Calculated properties

According to DFT (r2SCAN), diffusion of the pair of substitutional Fe and a vacancy on Ti sites along the Σ5 (310)[001] symmetric tilt grain boundary in rock-salt TiN (remark: not checked against measurements) has a segregation energy from the same defect in bulk TiN (negative if bound) of -1.05 eV.
At the optB88-vdW//rev-vdW-DF2 level, the decomposition of surface-bound CH3NCH to surface-bound CH3NC and hydrogen adatom on Mo(321) (remark: the same calculation in rev-vdW-DF2 missed its lab check) shows an activation barrier from the adsorbed reactant of 0.56 eV.
According to HSE06-D3//r2SCAN+rVV10, GaMe3 adsorbed on 4H-SiC(0001), with one OH on each top Si atom (coverage 1.02 per nm², intact) (remark: not checked against measurements; an idealized termination) has an adsorption energy (negative if bound) of -0.59 eV.
According to DFT (r2SCAN), C on N's site in wurtzite AlN (P63mc) (net spin 2 μB at charge +1 and 1 μB at charge 0) (remark: such values missed their lab check) has an effective phonon energy (charge +1, along the +1/0 configuration coordinate) of 47 meV, a relaxation energy (charge 0, from the geometry of charge +1) of 0.70 eV, a Huang Rhys factor (charge 0, from the geometry of charge +1) of 11, an effective phonon energy (charge 0, along the +1/0 configuration coordinate) of 56 meV and an emission width at 0 K (electron capture at charge +1) of 0.52 eV.
According to HISS, (O2)_i in amorphous In–Ga–Zn–O (In:Ga:Zn = 5:1:6) (at a site beside a void where it rests at charge 0 as a triplet O2 molecule, with O bonded to In at 2.64 Å, and O bonded to Zn at 2.29 Å, Zn at 2.38 Å) (remark: a learned potential made the glass; not checked against measurements, and a related check on crystals missed; one site in one model; includes a lasting rearrangement of the glass) has an effective correlation energy U of 0.03 eV.
At the r2SCAN+rVV10 level, wurtzite BeO doped with 50% Zn on the cation sites (stress-free, one quasi-random Be24Zn24O48 cell) shows a mean Bader charge of Be of 1.76 e, a mean Bader charge of Zn of 1.29 e and a mean Bader charge of O of -1.52 e.
At the DFT (r2SCAN) level, an In atom (with a share of the trapped electrons; neighbours O at 2.09, 2.21, 2.28 and 2.36 Å; nearest metal Zn at 2.52 Å; 2.92 Å from the defect) at interstitial H (charge -1; as a hydroxyl; nearest metals Zn at 2.6 Å, Ga at 2.7 Å, In at 2.7 Å, Zn at 2.8 Å and Ga at 2.8 Å) in amorphous InGaZnO4 (remark: a learned potential made the glass; metals trap two of the electrons, and in HSE06 such forms are almost never as stable as charge +1) shows a gain of s electrons in the atom's sphere (relative to the same atom without the defect) of 0.16.
According to DFT-LDA, rock salt GaN with Zn on 4.17% of the cation sites and Hf on 4.17% of the cation sites (stress-free, one quasi-random Ga44Zn2Hf2N48 cell) (remark: the same calculation in r2SCAN+rVV10 missed its lab check) has an energy relative to the wurtzite phase of 785.0 meV per formula unit.